MoNb$_2$SiGe (space group Pmc2$_1$, orthorhombic) / PBEsol / bulk modulus K 209 GPa
Y$_2$MgS$_3$ (100) surface (space group I4/mmm, tetragonal), 7.6 Å film / PBEsol / electron work function 3.01 eV
CeAl, (110) film, about 9 Å thick, with La for the outermost Ce / rVV10 / net magnetization 0.32 μB/atom
Ir$_2$SrSi$_2$ (space group P4/nmm, tetragonal) / PBEsol (remark: without LO-TO splitting) / highest-frequency Γ mode without LO–TO splitting 402 cm⁻¹